r2SCAN run on GaHf2Ge (space group P2_1/m) finished: ⟨q_Bader⟩(Hf) = 1.37 e, ⟨q_Bader⟩(Ga) = -1.18 e, ⟨q_Bader⟩(Ge) = -1.55 e